First-principles data

| Compound | Symmetry | System | Theory | Calculated energy gap [eV] |
|---|---|---|---|---|
| PdIn2 | #140 | -0.8% biaxial strain in the (100) plane | hybrid DFT (HSE06) | 0.00 |